Computed values

| Compound | Space group | Case | Functional | Remark | Result |
|---|---|---|---|---|---|
| Nb6MnAl | Pm-3 | Cr substituting for Mn, 1 in 4 | PBEsol | - | density of states within about 0.4 eV of the Fermi energy 0.805 states/eV per atom |
| V₄Cr₂Mn₃ | P-3m1 | (10-10)-oriented surface, 13.9 Å thin film | r2SCAN | - | density of states within about 0.2 eV of the Fermi energy 0.685 states/eV per atom |
| PbFCl-type YOCl | - | (100)-oriented surface, 9.7 Å thin film | optB88-vdW | - | electron affinity χ 1.60 eV |
| MgLa₂MnO₆ | R-3 | (11-20)-oriented surface, 8.2 Å thin film | HSE06 | doubtful: the result may have an error that comes from the set-up or the analysis | maximum spin magnetic moment on a single atom 2.673 Bohr magnetons |
| Mg₄Pb₄S₇Se | C2/m | - | HSE06 | - | calculated widest gap in the density of states around EF 1.094 eV; calculated E_LUMO − E_HOMO 1.094 eV |
| In₃Ga₂Te₅ | I4/mmm | (110)-oriented surface, 9.1 Å thin film | HSE12 | - | WF 4.72 eV |
| Co3CuAl4 | P2/m | Pt substituting for Cu, 1 in 4 | MS-PBEl | doubtful: it includes the strain energy of another functional's geometry | substitution energy -1.44 eV |
| BaSr3N2FBr | P2/m | - | SevenNet-0+D3(BJ) (machine-learned potential) | - | modulus of rigidity (Hill average) 23.47 GPa; VRH Young's modulus 60.80 GPa; highest zone-center phonon frequency of the computed cell 368.2 cm-1; enthalpy of mixing ΔH_mix from the R-3m end members Ba₄N₂FBr and Sr₄N₂FBr 12.12 meV per atom; Poisson's ratio (Voigt–Reuss–Hill average) 0.295; longitudinal wave velocity of the polycrystalline aggregate 4.096 km/s |